{"compound": "indium arsenate", "space_group": "No. 63", "method": "DFT-PBEsol", "bulk modulus B_0 [GPa]": 77}